Calculated properties

At the DFT-r2SCAN level, rhombohedral Zn₃Al₂S₆ in R3, rhombohedral (for T = 600 K) shows a median free path ℓ of the phonons that carry heat of 100 nm, a median group velocity vg of the heat carriers of 2.8 km/s and a median phonon scattering time for heat-carrying modes of 29 ps.

According to DFT-r2SCAN, gamma-trilithium vanadate (for T = 300 K) has a median free path ℓ of the phonons that carry heat of 55 nm, a median group velocity vg of the heat carriers of 3.4 km/s and a median phonon scattering time for heat-carrying modes of 14 ps.

At the r2SCAN+U level, rhombohedral Ba₄CoRe₂O₁₂ in R3̄m, rhombohedral (for T = 600 K) shows a median free path ℓ of the phonons that carry heat of 7.7 nm, a median group velocity vg of the heat carriers of 2.3 km/s and a median phonon scattering time for heat-carrying modes of 3.3 ps.

At the DFT-r2SCAN level, orthorhombic Y₅Ge₄ in Cmce, orthorhombic (for T = 300 K) shows a median free path ℓ of the phonons that carry heat of 14 nm, a median group velocity vg of the heat carriers of 2.6 km/s and a median phonon scattering time for heat-carrying modes of 6.0 ps.

At the r2SCAN+rVV10 level, MgHg2Te3 in Cc (at 300 K) shows a median free path ℓ of the phonons that carry heat of 19 nm, a median group velocity vg of the heat carriers of 1.2 km/s and a median phonon scattering time for heat-carrying modes of 14 ps.

According to r2SCAN+U, rhombohedral Ni₂FeTaO₆ in R3, rhombohedral (for T = 600 K) has a median free path ℓ of the phonons that carry heat of 32 nm, a median group velocity vg of the heat carriers of 3.3 km/s and a median phonon scattering time for heat-carrying modes of 6.8 ps.

At the DFT-r2SCAN level, Na₄Al₃Ge₃O₁₂I sodalite (for T = 600 K) shows a median free path ℓ of the phonons that carry heat of 22 nm, a median group velocity vg of the heat carriers of 2.2 km/s and a median phonon scattering time for heat-carrying modes of 8.7 ps.

According to DFT-r2SCAN, wurtz-stannite Cu₂MnSiS₄ (for T = 300 K) has a median free path ℓ of the phonons that carry heat of 120 nm, a median group velocity vg of the heat carriers of 2.5 km/s and a median phonon scattering time for heat-carrying modes of 36 ps.

According to DFT-r2SCAN, trigonal Sr₃Al₂MoO₉ in P3̄m1, trigonal (for T = 300 K) has a median free path ℓ of the phonons that carry heat of 17 nm, a median group velocity vg of the heat carriers of 3.8 km/s and a median phonon scattering time for heat-carrying modes of 5.6 ps.

At the DFT-r2SCAN level, monoclinic Sr₂Cu₂S₃ in C2/m, monoclinic (for T = 300 K) shows a median free path ℓ of the phonons that carry heat of 20 nm, a median group velocity vg of the heat carriers of 2.1 km/s and a median phonon scattering time for heat-carrying modes of 8.8 ps.

At the r2SCAN+U level, monoclinic Ba₂MnNbO₆ in C2/c, monoclinic (for T = 300 K) shows a median free path ℓ of the phonons that carry heat of 58 nm, a median group velocity vg of the heat carriers of 3.2 km/s and a median phonon scattering time for heat-carrying modes of 16 ps.

At the DFT-r2SCAN level, tetragonal Bi₂RuO₆ in P4₂/mnm, tetragonal (for T = 300 K) shows a median free path ℓ of the phonons that carry heat of 9.3 nm, a median group velocity vg of the heat carriers of 2.3 km/s and a median phonon scattering time for heat-carrying modes of 4.2 ps.

At the r2SCAN+U level, BaMn(BO3)2 in R-3 (at 300 K) shows a median free path ℓ of the phonons that carry heat of 37 nm, a median group velocity vg of the heat carriers of 3.1 km/s and a median phonon scattering time for heat-carrying modes of 13 ps.

At the DFT-r2SCAN level, monoclinic Pb₂UTeO₈ in P2₁/c, monoclinic (for T = 600 K) shows a median free path ℓ of the phonons that carry heat of 6.4 nm, a median group velocity vg of the heat carriers of 1.8 km/s and a median phonon scattering time for heat-carrying modes of 4.3 ps.

At the DFT-r2SCAN level, hexagonal Na₂ReO₃ in P6₃/mcm, hexagonal (for T = 600 K) shows a median free path ℓ of the phonons that carry heat of 11 nm, a median group velocity vg of the heat carriers of 2.3 km/s and a median phonon scattering time for heat-carrying modes of 4.4 ps.

At the DFT-r2SCAN level, orthorhombic Mg₆Sn₂Ge in Immm, orthorhombic (for T = 600 K) shows a median free path ℓ of the phonons that carry heat of 22 nm, a median group velocity vg of the heat carriers of 2.6 km/s and a median phonon scattering time for heat-carrying modes of 6.8 ps.

According to DFT-r2SCAN, rhombohedral Hf₂Ru₃Sb₂ in R3m, rhombohedral (for T = 600 K) has a median free path ℓ of the phonons that carry heat of 20 nm, a median group velocity vg of the heat carriers of 2.6 km/s and a median phonon scattering time for heat-carrying modes of 7.4 ps.

At the DFT-r2SCAN level, Sr4N2HBr in R-3m (at 300 K) shows a median free path ℓ of the phonons that carry heat of 16 nm, a median group velocity vg of the heat carriers of 2.2 km/s and a median phonon scattering time for heat-carrying modes of 7.6 ps.

At the r2SCAN+rVV10 level, rhombohedral HgIn₄As₄Se in R3m, rhombohedral (for T = 300 K) shows a median free path ℓ of the phonons that carry heat of 26 nm, a median group velocity vg of the heat carriers of 1.6 km/s and a median phonon scattering time for heat-carrying modes of 16 ps.

According to DFT-r2SCAN, hexagonal NiSe in P63/mmc (at 600 K) has a median free path ℓ of the phonons that carry heat of 4.0 nm, a median group velocity vg of the heat carriers of 2.2 km/s and a median phonon scattering time for heat-carrying modes of 1.8 ps.

According to r2SCAN+rVV10, monoclinic LaGaSe₂ in Cm, monoclinic (for T = 600 K) has a median free path ℓ of the phonons that carry heat of 15 nm, a median group velocity vg of the heat carriers of 2.2 km/s and a median phonon scattering time for heat-carrying modes of 6.4 ps.

At the DFT-r2SCAN level, monoclinic ScAsO₃ in C2/c, monoclinic (for T = 600 K) shows a median free path ℓ of the phonons that carry heat of 21 nm, a median group velocity vg of the heat carriers of 3.0 km/s and a median phonon scattering time for heat-carrying modes of 5.3 ps.

According to DFT-r2SCAN, monoclinic SnTaO₃ in C2, monoclinic (for T = 300 K) has a median free path ℓ of the phonons that carry heat of 18 nm, a median group velocity vg of the heat carriers of 2.1 km/s and a median phonon scattering time for heat-carrying modes of 8.8 ps.

According to r2SCAN+U, orthorhombic manganese(II) selenate (MnSeO₄) in Cmcm, orthorhombic (for T = 300 K) has a median free path ℓ of the phonons that carry heat of 18 nm, a median group velocity vg of the heat carriers of 2.5 km/s and a median phonon scattering time for heat-carrying modes of 6.5 ps.

At the r2SCAN+U level, monoclinic Mn₂Si(P₂O₇)₂ in C2/c, monoclinic (for T = 300 K) shows a median free path ℓ of the phonons that carry heat of 8.6 nm, a median group velocity vg of the heat carriers of 2.6 km/s and a median phonon scattering time for heat-carrying modes of 3.5 ps.

At the DFT-r2SCAN level, matlockite-type strontium bromide fluoride (for T = 600 K) shows a median free path ℓ of the phonons that carry heat of 3.4 nm, a median group velocity vg of the heat carriers of 2.0 km/s and a median phonon scattering time for heat-carrying modes of 1.8 ps.

According to r2SCAN+rVV10, trigonal Bi₄SnSe₇ in P3̄m1, trigonal (for T = 300 K) has a median free path ℓ of the phonons that carry heat of 22 nm, a median group velocity vg of the heat carriers of 1.4 km/s and a median phonon scattering time for heat-carrying modes of 15 ps.

At the r2SCAN+rVV10 level, rhombohedral Bi₂SeS₂ in R3̄m, rhombohedral (for T = 300 K) shows a median free path ℓ of the phonons that carry heat of 32 nm, a median group velocity vg of the heat carriers of 1.6 km/s and a median phonon scattering time for heat-carrying modes of 17 ps.

According to DFT-r2SCAN, orthorhombic BT2 (BaTi₂O₅) in Pnma, orthorhombic (for T = 300 K) has a median free path ℓ of the phonons that carry heat of 26 nm, a median group velocity vg of the heat carriers of 2.9 km/s and a median phonon scattering time for heat-carrying modes of 8.4 ps.

At the DFT-r2SCAN level, alpha-dizirconium oxide phosphate in C2/m, monoclinic (for T = 600 K) shows a median free path ℓ of the phonons that carry heat of 11 nm, a median group velocity vg of the heat carriers of 3.1 km/s and a median phonon scattering time for heat-carrying modes of 3.1 ps.

According to DFT-r2SCAN, cubic TaMnFeSn in F4̄3m, cubic (for T = 600 K) has a median free path ℓ of the phonons that carry heat of 19 nm, a median group velocity vg of the heat carriers of 2.4 km/s and a median phonon scattering time for heat-carrying modes of 7.9 ps.

According to DFT-r2SCAN, monoclinic Ca₂ZnAsN in P2₁/m, monoclinic (for T = 600 K) has a median free path ℓ of the phonons that carry heat of 20 nm, a median group velocity vg of the heat carriers of 2.9 km/s and a median phonon scattering time for heat-carrying modes of 6.0 ps.